## HfW(100) surface (#65), 6.7 Å film
MACE-MPA-0 (machine-learned potential) results
γ_surf: 2.13 J/m²

## CdZnSe₂(11-20) surface (#156), 4.2 Å film
DFT-LDA results
γ_surf: 0.36 J/m²

## In₄N₃Cl₃(010) surface (#8), 7.6 Å film
GGA-PBEsol results
γ_surf: 0.31 J/m²

## Ga₂SbBi(110) surface (#122), 4.5 Å film
PET-MAD-S 1.6+D3(BJ) (machine-learned potential) results
γ_surf: 0.51 J/m²

## Ga₄AlAs₅(010) surface (#8), 8.2 Å film
vdW-DF results
remark: doubtful: it includes the strain energy of another functional's geometry
γ_surf: 0.62 J/m²

## quartz (silica) (#154), (0001) slab, 9.1 Å film
PW91 results
remark: doubtful: it includes the strain energy of another functional's geometry
γ_surf: 2.21 J/m²
experimental value: SiO2 (quartz, P3121): mean surface energy 0.78 J/m² (powder)

## Ca₂NI(11-20) surface (#166), 7.5 Å film
MACE-MPA-0 (machine-learned potential) results
γ_surf: 0.54 J/m²

## calcium chloride(110) surface (#225), 11.7 Å film
MACE-MPA-0 (machine-learned potential) results
γ_surf: 0.22 J/m²

## CdZnNBr(11-20) surface (#160), 6.9 Å film
GGA-PBE results
γ_surf: -0.15 J/m²

## ScTiCN(11-20) surface (#160), 4.7 Å film
PET-OMAD-S (machine-learned potential) results
γ_surf: 3.22 J/m²

## Sn₂GeSiO₈(100) surface (#35), 9.6 Å film
SCAN results
remark: doubtful: it includes the strain energy of another functional's geometry
γ_surf: 1.34 J/m²

## BeZn₂S₃(11-20) surface (#156), 7.3 Å film
rSCAN results
remark: doubtful: it includes the strain energy of another functional's geometry
γ_surf: 0.49 J/m²

## CoCu(11-20) surface (#187), 4.9 Å film
MEAM (force field) results
γ_surf: 1.68 J/m²

## TiGeSi(001) surface (#13), 6.1 Å film
DFT-LDA results
remark: doubtful: it includes the strain energy of another functional's geometry
γ_surf: 2.00 J/m²

## TlYS₂(11-20) surface (#166), 4.0 Å film
WC results
remark: doubtful: it includes the strain energy of another functional's geometry
γ_surf: 0.53 J/m²

## beta-tin nitride(0001) surface, 8.6 Å film
r2SCAN meta-GGA results
remark: doubtful: it includes the strain energy of another functional's geometry
γ_surf: 1.86 J/m²